Simulation summary

At the r2SCAN meta-GGA level, W<sub>2</sub>Ba<sub>3</sub>O<sub>9</sub> (space group P6<sub>3</sub>/mmc) shows a calculated minimum vertical gap between the valence and conduction bands of 3.78 eV.
According to HSE06 hybrid DFT, Rb2LiTlCl6 (space group Fm-3m) has a calculated minimum vertical gap between the valence and conduction bands of 2.93 eV.
At the HSE06 hybrid DFT level, ZnHTe (space group P3m1) shows a calculated minimum vertical gap between the valence and conduction bands of 2.11 eV.
At the r2SCAN meta-GGA level, wurtzite MgS (space group P63mc) shows a calculated minimum vertical gap between the valence and conduction bands of 4.15 eV.
According to HSE06 hybrid DFT, strontium disulfide (space group I4/mcm) has a calculated minimum vertical gap between the valence and conduction bands of 3.04 eV.
At the HSE06 hybrid DFT level, sodium tetrachloropalladate (space group P2<sub>1</sub>/c) shows a calculated minimum vertical gap between the valence and conduction bands of 3.07 eV.
At the HSE06 hybrid DFT level, mercury tungstate (space group C2/c) shows a calculated minimum vertical gap between the valence and conduction bands of 4.01 eV.
At the HSE06 hybrid DFT level, tricalcium silicate (space group P4/ncc) shows a calculated minimum vertical gap between the valence and conduction bands of 5.71 eV.
At the HSE06 hybrid DFT level, Bi<sub>2</sub>LaO<sub>4</sub>I (space group P4/mmm) shows a calculated minimum vertical gap between the valence and conduction bands of 2.49 eV.
At the HSE06 hybrid DFT level, V<sub>2</sub>TlCs<sub>3</sub>O<sub>6</sub>F<sub>2</sub> (space group P2<sub>1</sub>/m) shows a calculated minimum vertical gap between the valence and conduction bands of 4.99 eV.
According to HSE06 hybrid DFT, SrInSiH (space group P-3m1) has a calculated minimum vertical gap between the valence and conduction bands of 1.19 eV.
At the r2SCAN+rVV10 level, ThAl<sub>2</sub>BaN<sub>4</sub> (space group P2<sub>1</sub>) shows a calculated minimum vertical gap between the valence and conduction bands of 2.55 eV.